DFT results

We ran r²SCAN+U on the (100) surface plane of Rb2Cu3O4 [C2/m] and found that its surface energy is 0.18 J/m2. When the (01-11) surface plane of AgZnAl [P-3m1] is calculated with r²SCAN, the surface energy is 0.83 J/m2.